Calculated properties

Within r2SCAN+rVV10, an O atom (in CHO2; bonded to C, and to In of the surface; one of 2 alike) of reacted HCOOH (split into CHO2 (on In) and H (on O)) on bixbyite In2O3 exposing an adsorbate-free (111) plane (adsorbed at an areal density of 0.56/nm²) (remark: other products may be lower) is found to have an O-C bond distance of 1.26 Å, a r(O_ads–In_surf) of 2.24 Å and a height above the topmost non-hydrogen atom of the adsorbate-free surface of 0.9 Å.

A palladium-for-indium substitution in ZB InP (net magnetization 2 μB (q = +1), 3 μB (q = 0)) was studied in DD-r2SCAN (remark: the same atoms are lower as another defect; the spin is unsure), where its mass-weighted structural difference ΔQ = (Σ mi ΔR_i²)^½ between charge states +1 and 0 equals 1.69 amu^½ Å and its maximum atomic displacement between charge states +1 and 0 equals 0.08 Å.

An In atom (bonded to 5 O; 2.76 Å from the defect) at an O vacancy holding two H (charge +2; as one H on metal and a hydroxyl; the missing O was bonded to 1 In and 2 Zn; nearest metals Zn at 1.9 Å, Zn at 2.0 Å, In at 2.2 Å, Zn at 2.7 Å and Zn at 3.1 Å) in In-Ga-Zn oxide (amorphous, 5:1:6 metal atomic ratio) was studied in HSE06 on r2SCAN geometries (remark: such values missed their lab check, which had only other elements; a learned potential made the glass), where its ¹¹⁵In quadrupolar coupling constant C_Q equals -183 MHz.

Within r2SCAN + one-dimensional multiphonon theory with HSE06 coupling, a defect pair of an aluminum-for-silicon substitution and a carbon-for-silicon substitution in beta-Si3N4 (net magnetization 1 μB (q = -2), 0 μB (q = -3)) (remark: the pair isn't bound at some charges; the repulsion is overstated; such values missed their lab check badly, and real capture can be far faster) is found to have a direct nonradiative multiphonon electron capture cross section at room temperature, initial charge state -2 of 7.1e-22 cm².